{"compound": "Ag2CuSn", "space_group": "P21/m", "system": "(010)-oriented surface, 4.6 Å thick layer", "method": "RPBE", "remark": "doubtful: it includes the strain energy of another functional's geometry", "surface energy [J/m2]": 0.56}
{"compound": "MgGeN2", "space_group": "R-3m", "system": "(11-20) surface, 8.9 Å film", "method": "DFT-PBEsol", "surface energy [J/m2]": 2.19}
{"compound": "HfZrSnSe5S", "system": "sheet", "method": "optB88-vdW", "electron affinity [eV]": 5.50}
{"compound": "WMoC", "space_group": "P21212", "system": "point defect V_W[0], 24 atoms per supercell", "method": "r²SCAN+rVV10", "density of states within about 0.4 eV of the Fermi level [states/eV per atom]": 0.474}
{"compound": "rutile hafnium oxide", "system": "(001)-oriented surface, 14.6 Å thick layer", "method": "DFT-PBE", "surface energy [J/m2]": 1.84}
{"compound": "Cd2PI", "space_group": "R3m", "system": "(11-20)-oriented surface, 6.5 Å thick layer", "method": "DFT-PBEsol", "calculated smallest direct gap [eV]": 1.607}
{"compound": "PbGeCSi", "space_group": "P3m1", "system": "point defect Sb_Ge, dopant: Sb, 25%", "method": "DFT-r2SCAN", "density of states within about 0.4 eV of the Fermi level [states/eV per atom]": 0.217}
{"compound": "Sr2S3", "space_group": "I41md", "method": "DFT-r2SCAN", "volume [Å³/atom]": 25.2}